Simulation summary

Q: What does LDA give for the (100) surface of CaIrSn3 [I4mm] (9.5 Å film) (remark: doubtful: it includes the strain energy of another functional's geometry)?
A: The surface energy is 0.8 J/m2.

Q: What does optPBE-vdW give for monoclinic Pd<sub>8</sub>SbTe<sub>2</sub> (1 0 0) [C2/m] (14.2 Å film) (remark: doubtful: it includes the strain energy of another functional's geometry)?
A: The surface energy is 0.6 J/m2.

Task: estimate the PBEsol result for tetragonal Pt<sub>2</sub>Ni (0 0 1) [I4/mmm] (5.5 Å film).
Answer: surface energy 2.0 J/m2

Q: What does rMS-RPBEl give for cubic Ti<sub>3</sub>Sb (1 1 1) [Pm-3m] (7.1 Å film) (remark: doubtful: it includes the strain energy of another functional's geometry)?
A: The surface energy is 1.4 J/m2.